LAK on r2SCAN geometries gives an H atom (neighbours Zn at 1.61 Å (which has 4 O), Zn at 1.77 Å (4 O); nearest O at 2.41 and 2.44 Å) at interstitial H (charge -1; as H on metal; nearest metals Zn at 1.6 Å, Zn at 1.8 Å, In at 2.7 Å, In at 2.7 Å and Zn at 3.2 Å) in InGaZnO₄ (amorphous) (remark: such values missed their lab check, which had only other elements; a learned potential made the glass; usually not the lowest form at this charge; includes a lasting rearrangement of the glass) a ²H quadrupolar coupling constant (C_Q) of 0.064 MHz and an asymmetry parameter of the nuclear quadrupole interaction of 0.31.